Within LAK on r2SCAN geometries, a Ga atom (bonded to 5 O; 3.13 Å from the defect) at interstitial H (charge -1; as H on metal; nearest metals Ga at 1.6 Å, Zn at 2.1 Å, Ga at 2.3 Å, Ga at 2.9 Å and Ga at 3.1 Å) in a-GaZnO (Ga:Zn = 2:1) (remark: such values missed their lab check; a learned potential made the glass; usually not the lowest form at this charge; includes a lasting rearrangement of the glass; the sign means little, as η is near 1) is found to have a C_Q(⁷¹Ga) of -24.2 MHz. A Ga atom (bonded to 4 O; 3.84 Å from the defect) at an O vacancy (charge 0; the missing O was bonded to 3 Ga; nearest metals Ga at 1.5 Å, Ga at 1.5 Å, Ga at 3.4 Å, Ga at 3.7 Å and Ga at 3.7 Å) in a-InGaO (In:Ga = 1:5) was studied in r²SCAN (remark: such values missed their lab check; a learned potential made the glass; includes a lasting rearrangement of the glass), where its C_Q(⁷¹Ga) equals 21.0 MHz and its η (EFG) equals 0.29. A Ga atom (bonded to 4 O; 3.58 Å from the defect) at an O vacancy holding one H (charge -1; as H on metal; the missing O was bonded to 3 Ga and 1 Zn; nearest metals Ga at 1.6 Å, Ga at 1.7 Å, Ga at 2.3 Å, Zn at 2.6 Å and Ga at 3.4 Å) in a-GaZnO (Ga:Zn = 5:1) was studied in LAK on r2SCAN geometries (remark: such values missed their lab check; a learned potential made the glass; metals trap two of the electrons), where its C_Q(⁷¹Ga) equals 20.7 MHz. Within r²SCAN, a Ga atom (bonded to 4 O; 3.10 Å from the defect) at interstitial H (charge +1; as a hydroxyl; nearest metals Zn at 2.4 Å, Zn at 2.5 Å, Zn at 2.5 Å, Ga at 3.0 Å and Zn at 3.0 Å) in a-GaZnO (Ga:Zn = 1:1) (remark: such values missed their lab check; a learned potential made the glass) is found to have a C_Q(⁷¹Ga) of 13.0 MHz and a η (EFG) of 0.79.